DFT results

At the DFT-PBEsol level, the C1 N4 Nb4 Ta1 (1 1 0) surface (I4mm) (slab thickness = 8.8 Å) shows a workfunction of 3.35 eV.

At the DFT-PBEsol level, Ge substituting for Ga in InGaAl2O6 (R3m) (1 in 4) shows a calculated maximum bandgap in the neighbourhood of the Fermi energy of 1.942 eV and a calculated ε(lowest unoccupied) − ε(highest occupied) of 0.000 eV.

According to DFT-PBEsol, a thin (10-10)-oriented layer of Bi2 Ca6 Pd1 (≈7-Å-thick layer with the outermost Ca substituted by Y, indices in the ordered crystal's lattice basis) has a mean nearest-neighbour (NN) spacing of 3.083 angstrom, a vertical distance between the top and bottom atoms of 4.981 angstrom and a distance from a substituent to the closest unsubstituted atom of the slab of 3.085 angstrom.

According to vdW-DF-cx, the Co5 V1 (0 1 0) surface (Cmmm) (slab thickness = 10.5 Å) (remark: doubtful) has a density of states within about 0.2 eV of the Fermi energy of 1.318 states/eV per atom, a DOS spin polarization near E$_F$ of -44.29 % and a maximum local spin moment of 1.096 μ_B.